DFT results

| crystal | space group | case | functional | remark | result |
|---|---|---|---|---|---|
| Sn3Ge | C2/c | (001) in-plane biaxial strain of -1.2% | DFT-PBEsol | doubtful | E_strained − E_unstrained 2.386 meV atom⁻¹ |
| ZnGeN2 | P-6m2 | on the lattice of ZnSiN2 | PBE+D3(BJ) | - | density of states within about 0.2 eV of the Fermi energy 0.282 states/eV per atom; ⟨v_F⟩ 4.179 10⁵ m/s |
| LiAuS | Fddd | +1% biaxial strain in the (100) plane | PET-OMat-S+D3(BJ) (machine-learned potential) | - | E_strained − E_unstrained 1.060 meV atom⁻¹; ⟨σ_∥⟩ (tension positive) 0.879 GPa |
| MoNbS4 | - | free-standing 2D crystal | PET-OMat-S (machine-learned potential) | - | average in-plane Young's modulus of the sheet 83.06 N/m |